DFT results

ZrTaSn2S8 (P2/m, #10) was studied in rVV10, where its N(E) within ~0.4 eV of EF equals 0.275 states/eV per atom.

a TiNb7(100) slab (I4/mmm, #139) (t_film = 9.2 Å) was studied in HSE06, where its calculated energy gap equals 0.00 eV. In experiments on bulk Nb0.875Ti0.125 (alloy, Im-3m), the band gap is 0 eV (a metal, no gap).

The point defect Sb_Zn (site 1 of 2) in CdZn3Se4 (P-4m2, #115) (with 8.33% antimony) was studied in r²SCAN, where its length of lattice vector a equals 4.135 Å, its lattice parameter c equals 11.71 Å, its mean dopant–neighbour distance over the 4 closest atoms equals 2.805 Å and its atomic volume change ΔΩ/Ω0 equals 3.667 %.

The point defect Zr_Y in YInGeS4 (P21, #4) (site fraction 1/4) was studied in r²SCAN, where its cell spin magnetic moment equals 1 Bohr magnetons and its maximum local spin moment equals 0.494 Bohr magnetons.

Within vdW-DF3-opt2, Hf2Mo3Si4 (P21/c, #14) (remark: doubtful: it includes the strain energy of another functional's geometry) is found to have an E_f of -0.63 eV/atom.

Within r²SCAN, the (100) surface of Y3CBi (P4/mbm) (6.9 Å film) is found to have a work function Φ of 2.87 eV.

Within r²SCAN, the point defect Ga_Si (site 1 of 8) in GeSi8C (R3m, #160) (site fraction 1/32) is found to have a ΔE_sub of 0.63 eV.

a Ba2TaAs3(100) slab (Cmcm, #63) (t_film = 12.8 Å) was studied in PBEsol (remark: doubtful), where its N(E) within ~0.2 eV of EF equals 0.307 states/eV per atom.

Within r²SCAN, the point defect S_P (site 6 of 8) in InGaP2 (R3m, #160) (with 4.17% sulfur) is found to have a length of lattice vector a of 4.029 Å, a lattice parameter c of 78.87 Å, a mean dopant–neighbour distance over the 4 closest atoms of 2.556 Å and an atomic volume change ΔΩ/Ω0 of 0.462 %.

disodium disulfide (I4/mmm, #139) was studied in HSE06 (remark: doubtful), where its harmonic mean of the directional hole effective masses equals 1.045 m₀.

The (111) surface of Rh3Ni (Pm-3m) (4.3 Å film) was studied in HSE06, where its calculated energy gap equals 0.00 eV.

The point defect Pb_In in Sc3Pd2In3 (P-62m, #189) (site fraction 1/9) was studied in r2SCAN+rVV10, where its N(E) within ~0.4 eV of EF equals 0.533 states/eV per atom.

Cu substituting for Ga in Ti2GaC MAX phase (P63/mmc) (12.5% Cu) was studied in PBEsol, where its N(E) within ~0.4 eV of EF equals 0.479 states/eV per atom.

Ag2Al5 (I4/mmm) was studied in r2SCAN+rVV10, where its N(E) within ~0.4 eV of EF equals 0.338 states/eV per atom.

Within SG4, the neutral point defect La_i in Sr2LaRh (Cm, #8) (36 atoms per supercell) is found to have a N(E) within ~0.4 eV of EF of 0.895 states/eV per atom.

Within r2SCAN+D3(BJ)-ATM, the point defect Sc_Ti (site 2 of 2) in Sr2Ti3O8 (C2/m, #12) (site fraction 1/6) is found to have a cell spin magnetic moment of 1 Bohr magnetons and a maximum local spin moment of 0.203 Bohr magnetons.